Simulation summary

At the DFT-r2SCAN level, MoAlB MAB phase [Cmcm] shows a magnetization M of 0.00 μ_B/atom.
According to DFT-r2SCAN, Sc2Rh3Ga9 [C2/c] has a magnetization M of 0.00 μ_B/atom.
At the DFT-r2SCAN level, η-Mn3Mo3C shows a magnetization M of 0.41 μ_B/atom.
At the DFT-r2SCAN level, ZnWSiN4 [P4122] shows a magnetization M of 0.00 μ_B/atom.
According to DFT-r2SCAN, Hf3V8Cr intermetallic [P3m1, no. 156] (remark: the magnetic order is undecided) has a magnetization M of 0.00 μ_B/atom.
According to HSE06+D3, hematite (Fe2O3) has a magnetization M of 0.00 μ_B/atom. In experiments on Fe2O3 (R-3c), the saturation moment per atom is 0.002 μB (α (hematite), in a saturating field, along perpendicular to [111], weak ferromagnetic moment of canted antiferromagnet).
At the DFT-r2SCAN level, Tl2PoTe3 [C2/m] shows a magnetization M of 0.00 μ_B/atom.
According to DFT-r2SCAN, W2Mo2CH2 [Pbam] has a magnetization M of 0.00 μ_B/atom.
According to r²SCAN+rVV10, NaCdInSb2 [P2/m] has a magnetization M of 0.00 μ_B/atom.
According to DFT-r2SCAN, Ti3VRu8Ge3Si [Pm-3m] (remark: the magnetic order is undecided) has a magnetization M of 0.07 μ_B/atom.
At the DFT-r2SCAN level, RaI2 [Fm-3m] shows a magnetization M of 0.00 μ_B/atom.
At the r²SCAN+U level, Ru2VO6 [P21/c] (remark: the magnetic order is undecided) shows a magnetization M of 0.05 μ_B/atom.
At the DFT-r2SCAN level, Sr4ON2 [P2/m, no. 10] shows a magnetization M of 0.00 μ_B/atom.
According to DFT-r2SCAN, the calcium nickel phosphide CaNi4P2 [P42/mnm, no. 136] has a magnetization M of 0.00 μ_B/atom.
At the DFT-r2SCAN level, β-MoSi2 shows a magnetization M of 0.00 μ_B/atom.
At the DFT-PBEsol level, the thallium silver mercury telluride Tl4Ag2Hg5Te8 [P-1, no. 2] shows a magnetization M of 0.00 μ_B/atom.